Computed values

Calculations on ZrSnO4 [C2/c] with r2SCAN meta-GGA yield an elastic constant (C11) of 384 GPa, an elastic constant (C12) of 102 GPa, an elastic constant (C13) of 199 GPa, an elastic constant (C22) of 296 GPa, an elastic constant (C23) of 125 GPa and an elastic constant (C33) of 322 GPa.
With r2SCAN meta-GGA, we obtain for Sr2MgGa [Fm-3m] an elastic constant (C11) of 38.8 GPa, an elastic constant (C12) of 20.1 GPa and an elastic constant (C44) of 26.9 GPa.
With r2SCAN+U, we obtain for Sr2NbVO6 [I4/m] an elastic constant (C16) of -2.0 GPa.
Calculations on MnCuAu2 [P4/mmm] with r2SCAN meta-GGA yield an elastic constant (C11) of 145 GPa, an elastic constant (C12) of 135 GPa, an elastic constant (C13) of 131 GPa, an elastic constant (C33) of 163 GPa, an elastic constant (C44) of 65.6 GPa and an elastic constant (C66) of 80.7 GPa.
With r2SCAN meta-GGA, we obtain for Pd6Au2Zn [C2/m] an elastic constant (C46) of 0.7 GPa.
Calculations on HfZr2Ge2 [P4/mbm] with r2SCAN meta-GGA yield an elastic constant (C11) of 266 GPa, an elastic constant (C12) of 63.4 GPa, an elastic constant (C13) of 87.3 GPa, an elastic constant (C33) of 205 GPa, an elastic constant (C44) of 105 GPa and an elastic constant (C66) of 77.0 GPa.
With r2SCAN meta-GGA, we obtain for Ti3SnN [Cmcm] an elastic constant (C11) of 248 GPa, an elastic constant (C12) of 95.0 GPa, an elastic constant (C13) of 118 GPa, an elastic constant (C22) of 178 GPa, an elastic constant (C23) of 124 GPa and an elastic constant (C33) of 256 GPa.
Calculations on CuCoP2O7 [P1] with r2SCAN+U yield an elastic constant (C45) of 0.8 GPa, an elastic constant (C46) of -0.8 GPa and an elastic constant (C56) of 2.9 GPa.
With r2SCAN+rVV10, we obtain for ordered Sr0.5Ca0.5Te [P63/mmc] an elastic constant (C11) of 64.3 GPa, an elastic constant (C12) of 23.8 GPa, an elastic constant (C13) of 23.4 GPa, an elastic constant (C33) of 75.1 GPa and an elastic constant (C44) of 25.2 GPa.
With r2SCAN meta-GGA, we obtain for Nb2NiSi2 [C2/m] an elastic constant (C46) of 4.7 GPa.
Calculations on CuGa2SeS3 [P1] with r2SCAN meta-GGA yield an elastic constant (C44) of 27.4 GPa, an elastic constant (C55) of 24.5 GPa, an elastic constant (C66) of 30.9 GPa, an elastic constant (C14) of -1.6 GPa, an elastic constant (C15) of -2.0 GPa and an elastic constant (C16) of 3.9 GPa.
With r2SCAN meta-GGA, we obtain for Cu2RhTeO6 [P-1] an elastic constant (C45) of -4.0 GPa, an elastic constant (C46) of -5.9 GPa and an elastic constant (C56) of -10.9 GPa.